RPBE gives the (101̄0) facet of CoNiGa₃ [P3m1] an E_ads(H) from RPBE of -0.24 eV, an E_ads(S) from RPBE of -1.39 eV and a difference in energy of adsorption (H minus S) at the GGA-RPBE level of 1.15 eV.